DFT results

When an ordered monolayer of the carboxylic acid C7H6O2 (R-COOH → RCOO* + ½ H2, R = phenyl) on Al(111) (clean surface) (molecules packed at 4.84 per nm², 2 to a cell) is calculated with optB88-vdW on rev-vdW-DF2 geometries (remark: not checked against measurements; noisy by about 0.05 eV), the substrate work function before coating is 4.21 eV.
When an Al_{Sc}-N_{O} pair in bixbyite Sc₂O₃ (energetically preferred configuration in each charge state) is calculated with HSE06 (remark: the supercell may bias an open shell's anisotropy; its two charges lie on unlike sites or axes; not checked against measurements), the (+2/0) charge transition level above the VBM at -1.5% hydrostatic volume change is 2.073 eV, the (+2/0) charge transition level above the VBM at +1.5% hydrostatic volume change is 2.168 eV, the (+2/0) transition level above the valence band maximum under -2% biaxial (001) in-plane strain, for the lowest-energy orientation is 2.074 eV, the (+2/0) transition level above the valence band maximum under +2% biaxial (001) in-plane strain, for the lowest-energy orientation is 2.147 eV, the ε(+2/0) − E_VBM for the lowest-energy orientation under [110] uniaxial stress at -1% strain is 2.127 eV and the ε(+2/0) − E_VBM for the lowest-energy orientation under [110] uniaxial stress at +1% strain is 2.140 eV.
When diffusion of the pair of substitutional Ta and a vacancy on Al sites along the Σ3 (112)[1-10] symmetric tilt grain boundary in L12 Al3Sc is calculated with RPBE (remark: not checked against measurements), the barrier height for diffusive migration along [11̄0] is 2.37 eV, the barrier height for diffusive migration along [111̄] is 2.36 eV, the migration barrier along the easiest direction, referenced to bulk is 0.84 eV and the migration barrier in the easiest direction minus the bulk's, plus the segregation energy is -0.51 eV.
When the gas-phase dissociative ionization e⁻ + SeMe(tBu) → Se(tBu) + CH3⁺ + 2 e⁻ is calculated with PBE0-D3(BJ)//ωB97X-D3(BJ) (remark: not checked against measurements), the 0 K thermochemical limit for the reaction is 12.63 eV.
When the reaction Rh(Cp)* → Rh(cyclo[CCHCHCHCH])* + H* on Rh(111) is calculated with harmonic transition-state theory on rev-vdW-DF2 (remark: this method missed its lab check on barriers; an adsorbate's ring lies on the surface, and has nearly left its metal), the log10 of the reverse rate constant in s⁻¹ at 300 °C, per site at unit coverages is 3.4.
We ran PBE0-D3(BJ)//ωB97X-D3(BJ) on the gas-phase ion-pair formation e⁻ + PtMe3(NH2) → PtMe3⁺ + NH2⁻ + e⁻ (remark: not checked against measurements) and found that its 0 K thermochemical limit for the reaction is 8.46 eV.
When the oxygen-vacancy–hydrogen complex near the interface of SiO₂-capped polar GaN (GaN(0001)/a-SiO₂, Ga face, interface 1, distance 1.2 Å into a-SiO₂) is calculated with r²SCAN (remark: one site in one model; shallow levels aren't counted; the passivant doesn't stay bonded at the defect; includes a wider rearrangement of the stack), the stable charge state at the VBM of GaN is 3 e and the stable charge state at the CBM of GaN is -1 e.
When Bi at an Nb site in a-Ni₆₀Nb₄₀ (mean value over the sites sampled) is calculated with PBEsol on r²SCAN geometries (remark: not checked against measurements; a learned potential made the glass; only 1 site gave a value; sites were chosen for an easy hop of the host's atom), the binding energy to a neighboring Nb vacancy (positive = attractive) is 0.10 eV.